Simulation summary

Q: What does r2SCAN on HSE06 geometries give for a defect pair of substitutional barium on the hafnium site and the copper interstitial in monoclinic HfO2 (charge 0, spin 1/2, about C1 symmetry, nucleus: O with 1 Cu at 1.91 Å, 2 Hf at 2.11 to 2.13 Å and 1 Ba at 2.55 Å, 1.91 Å from the atom with the most spin) (remark: in a test radical the isotropic part was over 25% off the all-electron value)?
A: The isotropic ¹⁷O HFCC is -32.8 MHz and the uniaxial hyperfine constant b of the oxygen-17 nucleus (A∥ = a + 2b) is -18.6 MHz.